Simulation summary

| Compound | Space group | System | Method | Remark | Rigid ΔW_sep per Sn atom (doped minus pure crystal) [eV] | Maximum traction under rigid separation [GPa] | Relative shift of the maximum traction from the pure-crystal value [%] |
|---|---|---|---|---|---|---|---|
| tetragonal molybdenum disilicide (MoSi2) | I4/mmm | cleavage fracture on a (001) plane decorated with Sn_Si substitutional defects, C11b structure, 2.44 Sn per nm² or 1 per 4 primitive cells of the plane, neutral cell, cut between atomic planes 1.33 Å apart, with Si outermost on both sides | r2SCAN meta-GGA | not checked against measurements | -1.56 | 31.0 | -12.3 |